Simulation summary

- W (No. 191): DFT (r2SCAN) (remark: doubtful: the cell is unstable against strain in DFT) elastic constant C11 321.1 GPa, elastic constant C12 400.7 GPa, elastic constant C13 117.8 GPa, elastic constant C33 704.6 GPa, elastic constant C44 -104.0 GPa